PdNa2H6(111) surface (space group Fm-3m), 12.5-Å-thick slab by r2SCAN-L -> ionization energy 5.85 eV
ZnPt7Si2 (space group I4/mmm), Ni on the Pt site (NiPt) (11-fold site), 1 of 21 replaced by SevenNet-l3i5 (machine-learned potential) -> substitution energy 0.28 eV
AlIn6Mg5 (space group Immm), neutral In monovacancy (VIn) (next to 1 Al, 4 In and 7 Mg), calculated in a cell of 36 atoms by DFT (PBEsol) -> density of states within about 0.4 eV of the Fermi level 0.411 states/eV per atom
Ba4SrPbCa2Se6S2 (space group P1) by MS1 (remark: doubtful: it includes the strain energy of another functional's geometry) -> formation energy -1.98 eV/atom
AlGaSc(001) surface (space group Pnma), 7.9-Å-thick slab by DFT (PBEsol) -> density of states within about 0.2 eV of the Fermi level 0.631 states/eV per atom
C40 VSi2 (space group P6222), (11-20) surface, 9.8 Å film by HISS -> density of states within about 0.2 eV of the Fermi level 0.312 states/eV per atom
Zn2SnCd2Te5 (space group Cm), neutral Te monovacancy (VTe) (next to 2 Zn), vs. pure elements, 30 atoms/cell by r2SCAN+D3(BJ) -> formation energy 0.78 eV
kesterite-type ZnCu2GeTe4, Ca on the Zn site (CaZn), 1 of 4 replaced by PBEsol0 (remark: doubtful) -> calculated widest gap near the Fermi level 1.395 eV
AgAuHf (space group P4/nmm), Ni on the Au site (NiAu), 1 of 8 replaced by DFT-LDA (remark: doubtful: it includes the strain energy of another functional's geometry) -> substitution energy 0.75 eV
Mg2BaP2 (space group I4/mmm), Si on the P site (SiP), 1 of 18 replaced by hybrid DFT (HSE06) (remark: doubtful: it includes the strain energy of another functional's geometry) -> substitution energy 2.66 eV
L12 ScIr3 (space group Pm-3m), neutral Sc-on-Ir antisite, 32-atom cell by DFT (r2SCAN) -> density of states within about 0.4 eV of the Fermi level 0.863 states/eV per atom
ZrSe2 (space group P6_3mc), 2D sheet, 1-layer slab by HSE06+D3 -> mean distance to the nearest neighbour 2.687 Å, height between the outermost atoms 3.131 Å, lattice constant a 3.782 Å
Ti6ZrGe4(0001) surface (space group R-3m), 21.1-Å-thick slab by HSE12s -> density of states within about 0.2 eV of the Fermi level 0.746 states/eV per atom
Au2NiSb6(11-20) surface (space group P-31m), 6.8-Å-thick slab by DFT (PBEsol) (remark: doubtful: this method may have relaxed the cell to another structure than the given one) -> surface energy 0.63 J/m2
NaH4O2I (space group P-1), Te on the I site (TeI), 1 of 6 replaced by r2SCAN+D3(BJ)-ATM -> net spin moment of the cell 1 μB, largest spin moment on one atom 0.413 μB
AgAlS2 (space group R-3m), (10-10) surface, 10.1 Å film by r2SCAN+D3(BJ) -> electron affinity 5.53 eV
AlGa5PSb5 (space group P1), neutral Sb monovacancy (VSb) (site 3 of 5), calculated in a cell of 24 atoms by DFT-LDA -> calculated gap between filled and empty levels 0.000 eV
BaCa2RuFe2O9 (space group P3m1) by DFT (r2SCAN) -> net magnetic moment 0.76 μB/atom
ordered Pb2CdS1.5Se1.5 (space group C2/m) by PET-OMat-S (machine-learned potential) -> shear modulus (Hill average) 21.23 GPa, Young's modulus (Hill average) 56.05 GPa, Poisson's ratio (Hill average) 0.320, longitudinal speed of sound in a polycrystal 3.324 km/s, transverse speed of sound in a polycrystal 1.710 km/s, elastic Debye temperature 191.4 K
La6NSe3S2 (space group C2/m), neutral La monovacancy (VLa) (site 1 of 2), calculated in a cell of 36 atoms by r2SCAN+SOC -> density of states within about 0.4 eV of the Fermi level 0.412 states/eV per atom
Pd5AgSn3 (space group P63/mcm) by DFT (PBEsol) -> density of states within about 0.4 eV of the Fermi level 0.346 states/eV per atom
V2Nb (space group P6_3/mmc), Mn on the vanadium site (Mn_V) (6-fold site), 1 of 24 replaced by DFT (r2SCAN) -> lattice constant a 5.096 Å, lattice constant c 8.000 Å, mean distance from the doped site to its 6 nearest neighbours 2.443 Å, change in volume per atom -0.494 %
AgCu3Al3 (space group R3m) by PET-MAD-S 1.6 (machine-learned potential) -> elastic constant C44 45.05 GPa, Poisson's ratio (Hill average) 0.308, longitudinal speed of sound in a polycrystal 5.114 km/s, transverse speed of sound in a polycrystal 2.694 km/s, elastic Debye temperature 370.1 K
ordered Ba0.5Sr0.5O(11-20) surface (space group P-6m2), 5.5-Å-thick slab by rigid-ion Morse (force field) -> surface energy 1.00 J/m2
HgGeSe(11-20) surface (space group P3m1), 9.8-Å-thick slab by DFT (PBEsol) -> electron affinity 3.96 eV
Pd2LaSrAs2 (space group P-3m1), Ba on the Sr site (BaSr), 1 of 4 replaced by BLYP -> density of states within about 0.4 eV of the Fermi level 0.347 states/eV per atom
Sc2IrO6 (space group P42/mnm), Sr substituting for Sc, 1 in 8 by DFT (r2SCAN) -> lattice constant a 4.771 Å, lattice constant c 9.537 Å, mean distance from the doped site to its 6 nearest neighbours 2.343 Å, change in volume per atom 3.457 %
Mn3Si (space group R-3m) by DFT (r2SCAN) -> transverse speed of sound in a polycrystal 3.537 km/s, elastic Debye temperature 512.0 K
RuO3(11-20) surface (space group P6_322), 7.1-Å-thick slab by HSE12 (remark: doubtful) -> calculated band gap 0.32 eV
geikielite (TiMgO3), Bi on the Mg site (BiMg), 1 of 8 replaced by r2SCAN+D3(BJ) -> net spin moment of the cell 1 μB, largest spin moment on one atom 0.409 μB
Zn3Zr2 (space group Fdd2) by v2-sregTM -> density of states within about 0.2 eV of the Fermi level 0.946 states/eV per atom
BiGaPt2Zr2(110) surface (space group I-42d), 8.9-Å-thick slab by DFT-LDA -> work function 4.18 eV